Computed values

[r²SCAN] orthorhombic AlNiMgLa [Amm2]: 44 component of the elastic stiffness tensor in Voigt notation = 36.7 GPa, 55 component of the elastic stiffness tensor in Voigt notation = 40.6 GPa, 66 component of the elastic stiffness tensor in Voigt notation = 63.3 GPa
[r²SCAN] tetragonal ZnCu3Sr2Ge4 [P-4m2]: 11 component of the elastic stiffness tensor in Voigt notation = 128 GPa, 12 component of the elastic stiffness tensor in Voigt notation = 39.2 GPa, 13 component of the elastic stiffness tensor in Voigt notation = 58.7 GPa, 33 component of the elastic stiffness tensor in Voigt notation = 125 GPa, 44 component of the elastic stiffness tensor in Voigt notation = 46.4 GPa, 66 component of the elastic stiffness tensor in Voigt notation = 38.7 GPa
[r²SCAN] trigonal Ga2NbTi3N2 [P3m1]: 11 component of the elastic stiffness tensor in Voigt notation = 315 GPa, 12 component of the elastic stiffness tensor in Voigt notation = 95.7 GPa, 13 component of the elastic stiffness tensor in Voigt notation = 120 GPa, 33 component of the elastic stiffness tensor in Voigt notation = 309 GPa, 44 component of the elastic stiffness tensor in Voigt notation = 131 GPa, 14 component of the elastic stiffness tensor in Voigt notation = -3.1 GPa
[r²SCAN+rVV10] tetragonal YSr4Se5 [I4/m]: 16 component of the elastic stiffness tensor in Voigt notation = 15.9 GPa
[r²SCAN] Ba2CaMoO6 [Fm-3m]: 11 component of the elastic stiffness tensor in Voigt notation = 241 GPa, 12 component of the elastic stiffness tensor in Voigt notation = 64.2 GPa, 44 component of the elastic stiffness tensor in Voigt notation = 57.7 GPa
[r²SCAN] monoclinic Au4Cu3Mn2 [C2/m]: 46 component of the elastic stiffness tensor in Voigt notation = 0.4 GPa
[r²SCAN+rVV10] orthorhombic H3OF [Pnma]: 44 component of the elastic stiffness tensor in Voigt notation = 22.3 GPa, 55 component of the elastic stiffness tensor in Voigt notation = 11.7 GPa, 66 component of the elastic stiffness tensor in Voigt notation = 7.1 GPa
[r²SCAN] BaAsO3 [P1]: 44 component of the elastic stiffness tensor in Voigt notation = 15.9 GPa, 55 component of the elastic stiffness tensor in Voigt notation = 18.2 GPa, 66 component of the elastic stiffness tensor in Voigt notation = 25.7 GPa, 14 component of the elastic stiffness tensor in Voigt notation = 5.7 GPa, 15 component of the elastic stiffness tensor in Voigt notation = 2.7 GPa, 16 component of the elastic stiffness tensor in Voigt notation = -11.7 GPa
[r²SCAN] CoAs [P63/mmc]: 11 component of the elastic stiffness tensor in Voigt notation = 236 GPa, 12 component of the elastic stiffness tensor in Voigt notation = 103 GPa, 13 component of the elastic stiffness tensor in Voigt notation = 88.3 GPa, 33 component of the elastic stiffness tensor in Voigt notation = 290 GPa, 44 component of the elastic stiffness tensor in Voigt notation = 105 GPa
[r²SCAN] monoclinic Ga7BN8 [Cm]: 46 component of the elastic stiffness tensor in Voigt notation = 7.2 GPa
[r²SCAN] BaLa2In2S7 [Pbam]: 11 component of the elastic stiffness tensor in Voigt notation = 89.8 GPa, 12 component of the elastic stiffness tensor in Voigt notation = 32.9 GPa, 13 component of the elastic stiffness tensor in Voigt notation = 39.3 GPa, 22 component of the elastic stiffness tensor in Voigt notation = 88.5 GPa, 23 component of the elastic stiffness tensor in Voigt notation = 38.0 GPa, 33 component of the elastic stiffness tensor in Voigt notation = 119 GPa
[r²SCAN+rVV10] C13H14O3 [P-1]: 24 component of the elastic stiffness tensor in Voigt notation = 0.2 GPa, 25 component of the elastic stiffness tensor in Voigt notation = -1.0 GPa, 26 component of the elastic stiffness tensor in Voigt notation = 1.5 GPa, 34 component of the elastic stiffness tensor in Voigt notation = -0.7 GPa, 35 component of the elastic stiffness tensor in Voigt notation = 0.3 GPa, 36 component of the elastic stiffness tensor in Voigt notation = -1.1 GPa
[r²SCAN] monoclinic Ir2Y6O [P21/c]: 44 component of the elastic stiffness tensor in Voigt notation = 44.7 GPa, 55 component of the elastic stiffness tensor in Voigt notation = 22.2 GPa, 66 component of the elastic stiffness tensor in Voigt notation = 37.5 GPa, 15 component of the elastic stiffness tensor in Voigt notation = -3.0 GPa, 25 component of the elastic stiffness tensor in Voigt notation = -3.0 GPa, 35 component of the elastic stiffness tensor in Voigt notation = -7.8 GPa
[r²SCAN] triclinic MoW4V2 [P1]: 11 component of the elastic stiffness tensor in Voigt notation = 447 GPa, 12 component of the elastic stiffness tensor in Voigt notation = 197 GPa, 13 component of the elastic stiffness tensor in Voigt notation = 189 GPa, 22 component of the elastic stiffness tensor in Voigt notation = 435 GPa, 23 component of the elastic stiffness tensor in Voigt notation = 201 GPa, 33 component of the elastic stiffness tensor in Voigt notation = 443 GPa
[r²SCAN] orthorhombic Cu4LaCa [Immm]: 44 component of the elastic stiffness tensor in Voigt notation = 19.8 GPa, 55 component of the elastic stiffness tensor in Voigt notation = 18.7 GPa, 66 component of the elastic stiffness tensor in Voigt notation = 14.2 GPa
[r²SCAN+U] rhombohedral Sc4NiCaO8 [R3m]: 11 component of the elastic stiffness tensor in Voigt notation = 251 GPa, 12 component of the elastic stiffness tensor in Voigt notation = 119 GPa, 13 component of the elastic stiffness tensor in Voigt notation = 108 GPa, 33 component of the elastic stiffness tensor in Voigt notation = 214 GPa, 44 component of the elastic stiffness tensor in Voigt notation = 37.9 GPa, 14 component of the elastic stiffness tensor in Voigt notation = 17.0 GPa
[r²SCAN+U] trigonal Co2Ba2F11 [P32]: 11 component of the elastic stiffness tensor in Voigt notation = 27.1 GPa, 12 component of the elastic stiffness tensor in Voigt notation = 1.6 GPa, 13 component of the elastic stiffness tensor in Voigt notation = 6.5 GPa, 33 component of the elastic stiffness tensor in Voigt notation = 62.6 GPa, 44 component of the elastic stiffness tensor in Voigt notation = 14.6 GPa, 14 component of the elastic stiffness tensor in Voigt notation = 0.5 GPa
[r²SCAN] orthorhombic SnSc2S4 [Cmcm]: 11 component of the elastic stiffness tensor in Voigt notation = 130 GPa, 12 component of the elastic stiffness tensor in Voigt notation = 38.7 GPa, 13 component of the elastic stiffness tensor in Voigt notation = 35.3 GPa, 22 component of the elastic stiffness tensor in Voigt notation = 103 GPa, 23 component of the elastic stiffness tensor in Voigt notation = 44.1 GPa, 33 component of the elastic stiffness tensor in Voigt notation = 98.0 GPa
[r²SCAN+rVV10] orthorhombic ZnCaSrSbP [Cmc21]: 11 component of the elastic stiffness tensor in Voigt notation = 121 GPa, 12 component of the elastic stiffness tensor in Voigt notation = 26.1 GPa, 13 component of the elastic stiffness tensor in Voigt notation = 22.1 GPa, 22 component of the elastic stiffness tensor in Voigt notation = 87.3 GPa, 23 component of the elastic stiffness tensor in Voigt notation = 22.0 GPa, 33 component of the elastic stiffness tensor in Voigt notation = 67.7 GPa
[r²SCAN] triclinic Al2Fe3Ge3 [P-1]: 24 component of the elastic stiffness tensor in Voigt notation = 27.7 GPa, 25 component of the elastic stiffness tensor in Voigt notation = 4.0 GPa, 26 component of the elastic stiffness tensor in Voigt notation = -10.0 GPa, 34 component of the elastic stiffness tensor in Voigt notation = -8.5 GPa, 35 component of the elastic stiffness tensor in Voigt notation = 7.3 GPa, 36 component of the elastic stiffness tensor in Voigt notation = 15.3 GPa
[r²SCAN] Sr7NbSi2N9 [P21/m]: 46 component of the elastic stiffness tensor in Voigt notation = 0.4 GPa
[r²SCAN+U] monoclinic MoGdBa2O6 [C2/m]: 11 component of the elastic stiffness tensor in Voigt notation = 272 GPa, 12 component of the elastic stiffness tensor in Voigt notation = 82.2 GPa, 13 component of the elastic stiffness tensor in Voigt notation = 59.2 GPa, 22 component of the elastic stiffness tensor in Voigt notation = 281 GPa, 23 component of the elastic stiffness tensor in Voigt notation = 85.7 GPa, 33 component of the elastic stiffness tensor in Voigt notation = 253 GPa
[r²SCAN+rVV10] orthorhombic InScZnSe3 [Cmcm]: 11 component of the elastic stiffness tensor in Voigt notation = 88.8 GPa, 12 component of the elastic stiffness tensor in Voigt notation = 24.0 GPa, 13 component of the elastic stiffness tensor in Voigt notation = 16.6 GPa, 22 component of the elastic stiffness tensor in Voigt notation = 45.4 GPa, 23 component of the elastic stiffness tensor in Voigt notation = 13.8 GPa, 33 component of the elastic stiffness tensor in Voigt notation = 92.1 GPa
[r²SCAN] monoclinic Mo2NaK3O8 [C2/c]: 46 component of the elastic stiffness tensor in Voigt notation = 3.3 GPa